r2SCAN gives SrAgO2 (C2/m) a volume of 15.4 Å³ per atom.

PBEsol gives MgScGaS4 (Imma) a lowest optical phonon at the zone centre (negative if imaginary) of 92.56 cm⁻¹, a mean lattice thermal conductivity at 300 K of 9.141 W/(m K) and a mean lattice thermal conductivity at 300 K with a single isotope of each element of 9.208 W/(m K).

PET-OMat-S (machine-learned potential) gives Li2BaI4 (C2/m) a shear modulus (Hill average) of 3.25 GPa, a Young's modulus (Hill average) of 8.42 GPa, a Poisson's ratio (Hill average) of 0.297, a longitudinal speed of sound in a polycrystal of 1.778 km/s, a transverse speed of sound in a polycrystal of 0.955 km/s and an elastic Debye temperature of 90.00 K.

Experiment gives unstrained SiP (Cmc21) a density of 2.4 g/cm³ (powder). r²SCAN+D3(BJ) predicts that silicon monophosphide (C2/m) (+3% axial strain in the [010] direction) has a lattice constant a of 15.40 Å, a lattice constant b of 3.623 Å, a lattice constant c of 9.271 Å, a density of 2.378 g/cm³, a mean distance to the nearest neighbour of 2.264 Å and a shortest distance from P to its first shell of neighbours of 2.252 Å.

r2SCAN gives SrCaY2Au4Zn4 (C2/m) (-1.2% isotropic strain within the (001) plane) a lattice constant a of 16.78 Å, a lattice constant b of 4.466 Å, a lattice constant c of 7.859 Å, a density of 8.541 g/cm³, a mean distance to the nearest neighbour of 2.786 Å and a shortest distance from Zn to its first shell of neighbours of 2.592 Å.

PET-OMat-S+D3(BJ) (machine-learned potential) gives In2GaAlSb4 (I-4) an elastic constant C44 of 29.79 GPa, a highest zone-centre vibration of the computed cell of 308.1 cm⁻¹, a Poisson's ratio (Hill average) of 0.291, a Vickers hardness (empirical estimate) of 3.386 GPa, a longitudinal speed of sound in a polycrystal of 3.785 km/s and a transverse speed of sound in a polycrystal of 2.056 km/s.

HSE06 predicts that CaMgAgEu (F-43m) (remark: not the ground state) has an elastic constant C44 of 15.08 GPa, a largest spin moment on one atom of 7.127 μB, a Poisson's ratio (Hill average) of 0.301, a longitudinal speed of sound in a polycrystal of 2.982 km/s, a transverse speed of sound in a polycrystal of 1.591 km/s and an elastic Debye temperature of 169.2 K.

PET-OMat-S (machine-learned potential) predicts that Ni6BSn2 (Fm-3m) has a formation energy of -0.24 eV per atom.